Simulation summary

* XeF2 adsorbed at the bare (100) face of cubic TaN, distorted, coverage 0.65 per nm², reacted: split into Xe (on Ta) and 2 × F (on Ta), 2 Xe-F bonds opened: r2SCAN+rVV10 (remark: the thin slab distorts; the surface is metastable, as it has a lower form) length of the shortest adsorbate-to-surface Xe-Ta bond 3.17 angstrom, length of the shortest adsorbate-to-surface F-Ta bond 1.92 angstrom